Computed values

Compound, Functional, Remark, Result
orthorhombic iron disilicide (010) on a rhombohedral potassium bromate (11-20) substrate, r2SCAN+rVV10 with HSE06 band edges, -, valence offset (film less substrate) 1.80 eV; conduction offset (film less substrate) -1.36 eV
cubic sodium bromide (110) on an orthorhombic ScAlN2(010) [wurtzite (10-10)] substrate, r2SCAN+rVV10 with HSE06 band edges, -, valence offset (film less substrate) -2.75 eV; conduction offset (film less substrate) -1.62 eV
cubic zinc sulfide (100) with a hexagonal PtSn(10-10) overlayer, r2SCAN+rVV10 with HSE06 band edges, this method failed a lab check: a barrier's change between two metals on one substrate, electron barrier 1.68 eV; hole barrier 1.73 eV
palladium silicide/gallium arsenide (110) interface, DFT (r2SCAN), -, interface energy 1.03 J/m²